amorphous HfO₂ at 6.7 OH per nm² with surface O-MoO₂Cl* formed via O-H* + MoO₂Cl₂ → O-MoO₂Cl* + HCl, reaction MoO2Cl* + H2 → MoHOCl(OH)*, 1.19 nm² cell / r2SCAN+rVV10 (remark: not checked against measurements; one patch of a glass that a learned potential made) / ΔEr for forming the adsorbed products from the non-interacting reactants 0.25 eV
the gas-phase ligand exchange MoO2F2 + SiH3N(CH3)2 → MoO2(N(CH3)2)F + SiH3F / CCSD(T)//ωB97X-D3(BJ) (remark: not checked against measurements; its basis overbinds saddles with such heavy atoms, so the barrier is probably too low) / Δ‡H at 298 K (singlet PES, referenced to separated reactants) -44.0 kJ/mol
amorphous WO₃ with 4.1 OH/nm² (model of the native oxide on W), reaction O-H* + MoCl5 → O-MoCl4* + HCl at a full inhibitor layer of (dimethylamino)trimethylsilane (bound by SiMe3(NMe2) + H* → SiC3H9* + C2H7N; 2.7 per nm²), less one molecule per cell,, 1.46 nm² cell / rev-vdW-DF2//r2SCAN+rVV10 (remark: not checked against measurements; from a constrained structure, not a true saddle; may be too low, as electrons probably enter the slab's coarsely sampled conduction band; one patch of a glass that a learned potential made) / transition-state level, with the zero of energy at the separated reactants 0.77 eV / reaction barrier from the adsorbed state 1.48 eV / ΔETS, inhibited minus uninhibited surface, each at its best site 0.87 eV
antipolar orthorhombic (Pbca) Hf₀.₅Zr₀.₅O₂ doped with 6.25 cat.% Gd, charge-compensated by oxygen vacancies on 1.56% of the O sites, clamped to the polar phase's (111) plane at +1% biaxial strain, in its own lowest orientation, one quasi-random Hf15Zr15Gd2O63 cell / r2SCAN+rVV10 (remark: not checked against measurements) / film energy relative to the polar orthorhombic phase (Pca2_1) film -11.6 meV per formula unit